Simulation summary

According to DFT-r2SCAN, Ca4AgZn2 in I4/mmm, #139 has a Drude plasma frequency of 4.03 eV, a r.m.s. Fermi speed of 5.25 ×10⁵ m/s, a ρ0λ product of 17.8 ×10⁻¹⁶ Ω m², a lowest plasma frequency ωp of 3.88 eV, a largest principal value of ωp of 4.32 eV and a ρλ product along the best axis of 16.8 ×10⁻¹⁶ Ω m².